MnP₄O₁₁ [P2₁/c]; r²SCAN+U; conduction-band effective mass along b 0.50 mₑ; conduction-band effective mass at 10° from the normal to the (001) plane 0.53 mₑ; electron effective mass at 10° from the a axis 0.61 mₑ
Np₃Se₅ (neptunium selenide) [Pnma]; DFT (r2SCAN); magnetization 0.62 T
Mg₅In₂Sn intermetallic [Immm]; DFT (r2SCAN) (remark: metallic, and in good metals electrons carry most of the heat); ratio of bulk modulus to shear modulus 2.02; P-wave velocity VP 4.27 km s⁻¹; speed of sound (transverse waves) 2.33 km s⁻¹; average sound speed v_avg 2.60 km s⁻¹; Debye temperature 274 K; minimum lattice thermal conductivity κ_min 0.62 W/m-K
Zr₆PtSn intermetallic [Pm3̄]; DFT (r2SCAN); R at λ = 450 nm 58 %; R at λ = 550 nm 69 %; R at λ = 633 nm 74 %; R at λ = 650 nm 74 %
Mg₂AgGa₂ intermetallic [P4/mbm]; DFT (r2SCAN); smallest gallium–gallium separation d_min 2.53 Å; NN Ag–Ga separation 2.62 Å; NN Mg–Ga separation 2.81 Å
NiZnGa4 [P4/mcc]; DFT (r2SCAN); electric field gradient Vzz at Ni -3.09 ×10²¹ V/m²; EFG asymmetry parameter η at the Ni site 0.00; modulus of the nickel nuclear quadrupole coupling e²Qq/h 12.1 MHz; highest-frequency Ni NQR line 6.05 MHz; electric field gradient Vzz at Zn -1.50 ×10²¹ V/m²; EFG asymmetry parameter η at the Zn site 0.00
CaMg₃In₇ intermetallic [Cmcm]; DFT (r2SCAN); Ca 3d partial density of states at the Fermi level per eV per Ca atom 0.35; In 5s partial density of states at the Fermi level per eV per In atom 0.089; In 5p partial density of states at the Fermi level per eV per In atom 0.35
Rb₂SrOs₂O₇ (rubidium strontium osmium oxide) [I4/mmm]; DFT (r2SCAN); NN Os–O separation 1.86 Å; NN Sr–O separation 2.73 Å; NN Rb–O separation 2.79 Å
LaCoPN [P4/nmm]; DFT (r2SCAN); mean Bader atomic volume of lanthanum 19.1 Å3; mean Bader atomic volume of cobalt 11.4 Å3; mean Bader atomic volume of phosphorus 12.7 Å3; mean Bader atomic volume of nitrogen 14.7 Å3
TaTe₂Cl₆ [P1̄]; r²SCAN+rVV10; electric field gradient Vzz at Ta 11.3 ×10²¹ V/m²; EFG asymmetry parameter η at the Ta site 0.32; modulus of the tantalum nuclear quadrupole coupling e²Qq/h 869 MHz; highest-frequency Ta NQR line 184 MHz
CuRhIrS₄ (copper rhodium iridium sulfide) [Imma]; DFT (r2SCAN); 3p orbital population per S atom (occupied states) 4.5; normalized first moment of the occupied S 3p projected density of states about EF -4.15 eV
Y5W2O12 [C2/m]; r²SCAN+U; linear pressure coefficient of Eg -3.5 meV/GPa; computed band-gap deformation potential dE_g/d ln V 0.60 eV; computed rate of change of the minimum vertical gap with the natural logarithm of volume 0.22 eV; logarithmic volume derivative of the magnetic moment 0.08; modulus of hydrostatic compression 173 GPa